According to r²SCAN, ScAl₂Ge₂ (P3̄m1) has a ρ of 4.23 g/cm³, a formation energy ΔEcp relative to the most competing phases of 13 meV/atom, a cohesive energy Ec of 4.17 eV per atom and an electronic DOS g(EF) of 0.36 per eV per atom. According to r²SCAN, BaCuSn₂ (Cmcm) has a modulus of rigidity (G) of 30 GPa and a Young's modulus of 75 GPa. At the r²SCAN level, YPt2In (P63/mmc) shows a mean E_vac for a set of vacancies of 1.58 eV. According to r²SCAN, HfOS (P2₁3) has a r2SCAN-calculated ε_inf of 6.52.